compound  symmetry  theory  remark  result
hexagonal GaN(10$\bar{1}$0) deposited on hexagonal AlN(10$\bar{1}$0)  -  r²SCAN+rVV10  -  work of separation 4.93 J/m²; shortest distance across 1.87 Å; interface dipole 0.473 eV
orthorhombic MnNi$_{2}$  #71  DFT (r2SCAN)  -  bulk modulus 166 GPa
hexagonal ZnO(11$\bar{2}$0)/olivine-type BeAl$_{2}$O$_{4}$(101) heterojunction  -  r²SCAN+rVV10 with HSE06 band edges  -  valence offset (film less substrate) 1.50 eV; conduction offset (film less substrate) -4.38 eV
KNb$_{x}$Sb$_{1-x}$O$_{3}$ (x = 0.75)/NaTa$_{x}$Nb$_{1-x}$O$_{3}$ (x = 0.25) heterojunction, strained to BaTiO$_{3}$ (001)  -  a dielectric-dependent hybrid + SOC  this method failed a lab check: barrier for electrons  electron barrier from the first layer into the second 0.227 eV